DFT results

Q: What does HSE12 give for Mg14AgIn (space group P4/mmm)?
A: The N(E) within ~0.4 eV of E$_{F}$ is 0.355 states/eV per atom.

Task: estimate the AM05 result for Mn substituting for Ir (site 2 of 2) in Ru3Ir2 (space group P-6m2) (25% Mn).
Answer: N(E) within ~0.4 eV of E$_{F}$ 0.917 states/eV per atom